When Ge2LaNi2Y (P-3m1) is calculated with r²SCAN, the mean La Bader volume is 22.4 Å^3, the mean Y Bader volume is 15.2 Å^3, the mean Ni Bader volume is 17.8 Å^3 and the mean Ge Bader volume is 23.0 Å^3.

When CuMgO8Se2 (P2_1/c) is calculated with HSE06, the largest sphere-integrated Cu moment magnitude is 0.78 μ_B.

When B4FeIr4Y2 (Fmmm) is calculated with r²SCAN, the ΔHf is -0.71 eV per atom.

We ran HSE06 on BaCdLa2O5 (I4/mcm) and found that its calculated band gap Eg is 4.28 eV.